Task: estimate the scalar-relativistic Hartree-Fock result for a neutral Na atom interacting with a neutral Ru atom in vacuum (lowest electronic state found, head-on collision, vs. center-of-mass energy) (remark: not checked against measurements).
Answer: distance of closest approach (at 1 eV) 2.211 Å, distance of closest approach (at 3 eV) 1.889 Å, distance of closest approach (at 10 eV) 1.550 Å, distance of closest approach (at 30 eV) 1.256 Å, distance of closest approach (at 100 eV) 0.965 Å and distance of closest approach (at 300 eV) 0.709 Å

Q: What does ωB97M-V/SMD//B3LYP-D4 with 12 explicit outer waters and a learned potential's vibrations give for the aqueous conversion of [VO2(C3H4O4)(H2O)3]⁺ (octahedral, singlet, ligand bound by 1 carboxyl O, protonated at carboxyl O ×2) to [VO(C3H4O4)(OH)2(H2O)2]⁺ (octahedral, singlet, ligand bound by 1 carboxyl O, protonated at carboxyl O ×2) (balanced by liquid water; ligand, in any protonation state: malonate) (remark: not checked against measurements; unsure by about 10 kJ/mol)?
A: The standard Gibbs energy change at 25 °C is 16.0 kJ/mol.

Task: estimate the transition-state theory on HSE06-D3(BJ)//r2SCAN+rVV10 result for the reaction [C2H3O2]* + MoO2Cl2 → Cl* + [C2H3O2]MoO2Cl* at a full inhibitor layer of acetic acid (bound by AcOH + OH* → C2H3O2* + H2O; 5.7 per nm²), less one molecule per cell, on model of the native oxide film on cobalt, wurtzite CoO(0001) with bridging OH at a surface density of 5.7 nm⁻² (cell footprint 1.40 nm², gas pressure set to 10 Pa) (remark: not checked against measurements; from a constrained structure, not a true saddle; with estimated vibrations).
Answer: log10 of the rate constant of the reaction from the adsorbed state in s⁻¹ (400 °C) 3.8

Q: What does a mean-field microkinetic model on r2SCAN+rVV10//rev-vdW-DF2 (worse than guessing on published processes) give for thermal ALD of Rh on Rh(111) from Rh(C2H4)2(acac), then O2 (doses: 10 Pa for 2 s then 100 Pa for 10 s, with 5 s purges, acac: acetylacetonate) (remark: this model missed its lab check; depends on steps whose barriers are unknown; the model has no sink for the precursor's carbon, so any that stays limits growth; the slab's lower magnetic state isn't used; self-limited growth)?
A: The net Rh growth per cycle (300 °C) is 2.4 atoms/nm² and the net Rh growth per cycle (400 °C) is 3.5 atoms/nm².

Task: estimate the ωB97M-V//r2SCAN+rVV10 result for HfCl4 adsorbed on a full inhibitor layer of bis(dimethylamino)dimethylsilane (bound by SiMe2(NMe2)2 + H* → SiC4H12N* + C2H7N; 2.1 per nm²), less one molecule per cell, on a-SiO$_{2}$ with an OH site density of 4.1 sites/nm² (1.45 nm² surface unit cell) (remark: not checked against measurements; one patch of a glass that a learned potential made; the reference layer relaxed to a lower form; the slab has a lower form).
Answer: molecular adsorption energy (negative if bound) -1.40 eV

Task: estimate the r2SCAN ΔSCF result for an O atom (of a hydroxyl; neighbours Ga at 1.89 Å (which has 3 O), In at 2.16 Å (7 O); H at 0.980 Å; 0.98 Å from the defect) at an O vacancy holding two H (charge +2; as one H on metal and a hydroxyl; the missing O was bonded to 1 In and 2 Ga; nearest metals Ga at 1.6 Å, In at 2.1 Å, Ga at 2.7 Å, Ga at 3.0 Å and In at 3.2 Å) in amorphous ternary oxide containing indium and gallium in a mole ratio of 1 to 1 (remark: a learned potential made the glass; without the cell's charged background, about 0.2 eV higher per unit of positive charge).
Answer: core-level O 1s binding-energy shift (relative to its element's mean in the defect-free film) 1.63 eV

Q: What does r2SCAN+rVV10 give for a tetragonal PbZr$_{0.5}$Ti$_{0.5}$O$_{3}$(001) thin film (space group P4mm) with platinum (001) top and bottom electrodes shorted together (17 cation planes thick, ending in (Zr,Ti)O2, ordered alloy, fcc Pt strained to fit the film, abrupt single-domain model, at the interface that the polarization points toward) (remark: not checked against measurements)?
A: The distance from the film's outermost cations to the electrode's first plane is 2.17 Å, the buckling of the electrode's first plane is 0.00 Å, the Bader charge of the nearer half of the electrode is -2.54 e/nm², the mean Bader charge of the film's outermost O is -1.22 e and the greatest height of the film's O beyond its outermost cations is -0.44 Å.

Task: estimate the LAK on r2SCAN geometries result for an O atom (neighbours Zn at 2.18 Å (which has 5 O), In at 2.18 Å (5 O), In at 2.19 Å (6 O), In at 2.41 Å (5 O); 3.36 Å from the defect) at an O vacancy holding one H (charge -1; as H on metal; the missing O was bonded to 3 In and 1 Ga; nearest metals Ga at 1.4 Å, In at 2.0 Å, In at 2.5 Å, In at 3.6 Å and Ga at 3.9 Å) in amorphous mixed oxide of indium, gallium and zinc in the atomic proportions 3:1:1 (remark: such values missed their lab check; a learned potential made the glass; metals trap two of the electrons, and in HSE06 such forms are almost never as stable as charge +1).
Answer: quadrupole coupling C_Q of ¹⁷O -2.68 MHz and field-gradient asymmetry η 0.14

Q: What does HSE06-D3//r2SCAN+rVV10 give for CF$_{2}$ on unpassivated GaAs(110) (non-dissociative adsorption, θ = 0.74 nm⁻²) (remark: the same calculation in r2SCAN+rVV10 missed its lab check; a bond of the surface opens)?
A: The adsorption energy (negative if bound) is -1.20 eV.

Q: What does ωB97X-D3(BJ) give for the gas-phase reaction SiCl(CH3)3 + Si(OH)3(Si(OH)3) → Si(CH3)3(Si(OH)3) + SiCl(OH)3 (second reactant: a molecular model of an oxygen vacancy, which is an Si-Si bond; surface modeled: silica) (remark: another of the model's groups binds in the highest saddle, which may lie too low)?
A: The activation entropy at 298 K and 1 bar (from separated reactants, singlet path) is -220.8 J/(mol K) and the zero-point contribution to the activation enthalpy (from separated reactants, singlet path) is 12.9 kJ/mol.

Q: What does scalar-relativistic ωB97M-V give for an isolated pair of neutral H and S atoms (lowest electronic state found, relative to the separate atoms) (remark: not checked against measurements)?
A: The interaction energy (0.25 Å apart) is 269.3 eV, the interaction energy (0.3 Å apart) is 191.2 eV, the interaction energy (0.35 Å apart) is 141.1 eV, the interaction energy (0.4 Å apart) is 106.1 eV, the interaction energy (0.45 Å apart) is 80.10 eV and the interaction energy (0.5 Å apart) is 60.33 eV.

Task: estimate the rev-vdW-DF2 result for NH(a) + O(a) → OH(a) + N(a) on Ru(10$\bar{1}$5) (remark: this method missed its lab check).
Answer: activation barrier from the separately adsorbed reactants 0.71 eV

Q: What does B3LYP-D4/C-PCM give for the intermediate in the aqueous cleavage of the Ga-O bond of Ga(OH)2(H2O)-OZn(OH)(H2O)2 (a cluster model of an oxide of In, Ga, Zn or Sn, such as IGZO or ITO) by H2O2 (keeping its O-O bond) (3 further explicit waters, etchant at 1 mol/L, a path on which the metal first binds the new group; at this point: with the bond whole and a new group other than water on the metal)?
A: The Ga-O distance (bond to the leaving group) is 1.883 Å.

Task: estimate the RPBE on rescaled r2SCAN geometries result for a free-standing 0.45 nm diameter [001] nanowire of TiAl (space group P4/mmm) (indices of the four-atom cell, 4 atoms per repeat, as Al2Ti2, 300 K, current along the wire) (remark: not checked against measurements).
Answer: ballistic conductance (Fermi level shifted by -0.2 eV) 1.88 G₀, ballistic conductance (Fermi level shifted by -0.1 eV) 1.51 G₀, ballistic conductance (Fermi level shifted by +0.1 eV) 2.12 G₀ and ballistic conductance (Fermi level shifted by +0.2 eV) 3.65 G₀

Task: estimate the transition-state theory with Eckart tunneling on ωB97M-V//ωB97X-D3(BJ) result for the gas-phase ligand exchange MoO2Cl2 + SiH(CH3)3 → MoH(O)2Cl + SiCl(CH3)3 (remark: not checked against measurements).
Answer: log10 of the reaction probability per collision (100 °C, high-pressure limit) -16.3, log10 of the reaction probability per collision (200 °C, high-pressure limit) -14.1, log10 of the reaction probability per collision (300 °C, high-pressure limit) -12.6 and log10 of the reaction probability per collision (400 °C, high-pressure limit) -11.6

Task: estimate the rev-vdW-DF2 result for atomic Si overlayer on Ti$_{5}$Si$_{3}$(0001) with both Si and Ti exposed (1.44 nm² surface supercell) (remark: the program warned about an electronic state).
Answer: work function (0.7 per nm²) 4.71 eV, mean Bader charge per adsorbate (0.7 per nm²) -0.76 e, work function (2.1 per nm²) 5.00 eV, mean Bader charge per adsorbate (2.1 per nm²) -0.72 e, work function (4.2 per nm²) 5.05 eV and work function (6.3 per nm²) 4.92 eV

Q: What does HSE06 give for Pd on La's site in hexagonal La2O3 (space group P-3m1) (remark: less sure for a partly filled d or f shell; r2SCAN misplaces the host's 4f levels; the host's gap may be too narrow)?
A: The transition level above valence band (-1/-3) is 3.23 eV and the transition level below conduction band (-1/-3) is 2.04 eV.

Task: estimate the r2SCAN+rVV10 result for perovskite (SrTiO$_{3}$)_8 containing 2 Sr-site La and 2 Ti-site Ga (one quasi-random cell, stress-free, space group Amm2) (remark: not checked against measurements; its symmetry isn't settled).
Answer: share of O in the valence band edge 0.97 and share of Ti in the conduction band edge 0.95

Q: What does PBEsol give for diffusion of the $\mathrm{Al_{Si}}$-$\mathrm{Va_{Si}}$ complex in 4H-silicon carbide (path: the lowest for long-range travel within one plane, charge -1) (remark: a rival form or path lies close; the pair may not be bound; not checked against measurements)?
A: The migration volume (positive if pressure raises the barrier) is 10.2 Å³.

Q: What does DD-r2SCAN give for Ir replacing Si in β-silicon nitride (space group #176) (N↑ − N↓ equivalent to 1 μB at q = 0 and 2 μB at q = -1) (remark: the spin is unsure; such values missed their lab check)?
A: The vertical emission energy if radiative (electron capture at charge 0) is 3.01 eV, the vertical photoionization energy (electron release from charge -1) is 4.54 eV, the vertical emission energy if radiative (hole capture at charge -1) is 2.41 eV and the vertical photoionization energy (hole release from charge 0) is 3.95 eV.

Task: estimate the PBE0-D3(BJ) result for the gas-phase reaction Pt(acnac)2 → Pt(acnac) + acnac (acnac: 4-methylamino-3-penten-2-onato).
Answer: Pt-N distance to the leaving ligand in the reactant 2.024 Å, Pt-O distance to the leaving ligand in the reactant 1.983 Å, total Wiberg-Mayer bond order to the leaving ligand 0.92, Bader charge on the leaving ligand in the reactant -0.44 e and electronic dissociation energy to unrelaxed fragments 568 kJ/mol

Task: estimate the PBEsol result for KC8 (space group Fddd) (r2SCAN structure, axes a < b < c).
Answer: product ρλ of resistivity and mean free path (constant mean free path, along a) 13.3 ×10⁻¹⁶ Ω m², product ρλ of resistivity and mean free path (constant mean free path, along b) 13.5 ×10⁻¹⁶ Ω m², product ρλ of resistivity and mean free path (constant mean free path, along c) 184 ×10⁻¹⁶ Ω m² and product ρλ of resistivity and mean free path (constant mean free path, from the conductivity's mean over directions) 19.4 ×10⁻¹⁶ Ω m²

Q: What does one-shot HSE06 on r2SCAN+rVV10 orbitals and geometries give for a freestanding ZrO$_{2}$ membrane with (011) faces and 6 cation layers, derived from the polar oIII polymorph (Pca2_1) (c-axis polarization, per 38 Å² cell: 1 extra OH⁻ on the positive side, 1 extra H⁺ on the negative side) (remark: this method missed its lab check; sensitive to the arrangement of H; the k-mesh can miss a band edge)?
A: The ionisation energy (from the bulk band edge, polarization's positive face) is 7.97 eV and the ionisation energy (from the bulk band edge, polarization's negative face) is 6.94 eV.

Q: What does HSE06 on r2SCAN geometries give for a Ga atom (bonded to 5 O; 3.39 Å from the defect) at an O vacancy (charge +2; the missing O was bonded to 3 In; nearest metals In at 2.2 Å, In at 2.3 Å, In at 2.4 Å, Zn at 2.8 Å and Ga at 3.4 Å) in melt-quenched amorphous InGaZnO$_{4}$ (quench rate 3 K/ps) (remark: such values missed their lab check; a learned potential made the glass; includes a lasting rearrangement of the glass)?
A: The quadrupole coupling C_Q of ⁷¹Ga is 22.6 MHz.

Task: estimate the transition-state theory on optB88-vdW//r2SCAN+rVV10 result for the reaction Ru(PhEt)(Et-chd) → Ru(PhEt)* + Et-chd (Ru(PhEt)(Et-chd) = (1-ethyl-1,4-cyclohexadiene)(ethylbenzene)ruthenium) on amorphous HfO2 with 6.7 OH per nm² (1.19 nm² cell, gas at 10 Pa) (remark: r2SCAN+rVV10 missed its lab check on sticking probabilities; a higher saddle may lie on the way; a lower path may exist; a structure isn't fully relaxed; crowded by its periodic images; one patch of a glass that a learned potential made; the saddle may be that of another motion; with estimated vibrations).
Answer: log10 of the net rate per site in s⁻¹, ignoring competing reactions (150 °C) -17.4, log10 of the net rate per site in s⁻¹, ignoring competing reactions (250 °C) -12.8, log10 of the net rate per site in s⁻¹, ignoring competing reactions (350 °C) -11.1 and log10 of the net rate per site in s⁻¹, ignoring competing reactions (450 °C) -9.9

Q: What does LAK + Boltzmann transport with a constant mean free path give for TiNiSi-type LaPtSn (space group #62) (geometry optimized at the r²SCAN level, axis convention b < a < c) (remark: the same calculation in r2SCAN missed its lab check; the mean Hall coefficient's sign depends on the scattering that is assumed; so anisotropic that a polycrystal's value can lie far from the mean)?
A: The ordinary weak-field Hall coefficient at 295 K (negative if electron-like) (field along a) is 5.01 ×10⁻¹⁰ m³/C, the ordinary weak-field Hall coefficient at 295 K (negative if electron-like) (field along b) is -9.42 ×10⁻¹⁰ m³/C, the ordinary weak-field Hall coefficient at 295 K (negative if electron-like) (field along c) is 4.39 ×10⁻¹⁰ m³/C and the ordinary weak-field Hall coefficient at 295 K (negative if electron-like) (averaged over directions) is -0.008 ×10⁻¹⁰ m³/C.

Task: estimate the HSE06 result for a Si dangling bond (backed by two Si and one Ge) near the interface of SiO2 on Si0.5Ge0.5(001) strained to Si (0.8 Å into the Si0.5Ge0.5 from interface 2) (remark: one site in one model; this method failed its lab check on Si and SiC).
Answer: vertical level above valence band of Si0.5Ge0.5 (charge 0 to -1) 0.70 eV, relaxation energy after the vertical transition (charge 0 to -1) 0.29 eV, vertical level above valence band of Si0.5Ge0.5 (charge -1 to 0) 0.05 eV, relaxation energy after the vertical transition (charge -1 to 0) 0.36 eV and mass-weighted displacement ΔQ between the charge states (0/-1) 2.7 amu^½ Å

Task: estimate the rev-vdW-DF2 result for CCHCHCO/W(110).
Answer: shortest bond from adsorbate C to surface W 2.02 Å, shortest bond from adsorbate O to surface W 2.11 Å, longest C-C bond length within the adsorbate 1.43 Å, C-H bond length within the adsorbate 1.09 Å and C-O bond length within the adsorbate 1.42 Å

Q: What does LAK on r2SCAN geometries give for an O atom (bonded to 2 In and 1 Ga; 2.30 Å from the defect) at an O vacancy holding one H (charge +1; as H on metal; the missing O was bonded to 2 In and 1 Ga; nearest metals Ga at 1.9 Å, In at 2.0 Å, In at 2.1 Å, Ga at 3.4 Å and In at 3.6 Å) in amorphous ternary oxide containing indium and gallium in a mole ratio of 2 to 1 (remark: such values missed their lab check; a learned potential made the glass)?
A: The quadrupole coupling C_Q of ¹⁷O is 3.29 MHz.

Task: estimate the DD-RSH-CAM result for interstitial Fe in h-BN (space group P63/mmc) (remark: a lower state may be missing; this method missed its lab check on levels).
Answer: zero phonon line (electron capture at charge +2) 4.24 eV, relaxation energy (electron capture at charge +2) 0.49 eV, mean phonon energy (electron capture at charge +2) 126 meV, lower bound on the Huang Rhys factor (electron capture at charge +2) 3.9, classical barrier to nonradiative capture (electron capture at charge +2) 7.10 eV and emission peak if radiative (electron capture at charge +2) 3.75 eV

Task: estimate the one-shot HSE06 on r2SCAN+rVV10 orbitals and geometries result for a free-standing brookite TiO$_{2}$ nanosheet with (210) faces and 6 cation layers (indices defined for lattice constants 9.2, 5.4, 5.1 Å, nothing adsorbed) (remark: not checked against measurements; the k-mesh can miss a band edge).
Answer: ionisation energy (mean of both faces) 8.20 eV

Task: estimate the r2SCAN result for a Ga atom (bonded to 4 O; 3.81 Å from the defect) at an O vacancy (charge 0; the missing O was bonded to 2 Ga and 1 Zn; nearest metals Ga at 1.4 Å, Ga at 1.5 Å, Zn at 2.1 Å, Ga at 2.8 Å and Ga at 3.7 Å) in amorphous mixed oxide of indium, gallium and zinc in the atomic proportions 2:1:1 (remark: such values missed their lab check; a learned potential made the glass).
Answer: quadrupole coupling C_Q of ⁷¹Ga 17.9 MHz and field-gradient asymmetry η 0.76